With r²SCAN+rVV10, we obtain for O adsorbed on clean Ta(110), coverage 3.3 nm⁻² (simulation cell with a 0.92 nm² cross-section parallel to the surface) (remark: from a provisional projection) a mean ICOHP of the intact back bonds to Ta before the modification (surface Ta bonded to 1 O of the added atoms) of -2.38 eV and a mean ICOHP of the intact back bonds to Ta after the modification (surface Ta bonded to 1 O of the added atoms) of -2.15 eV.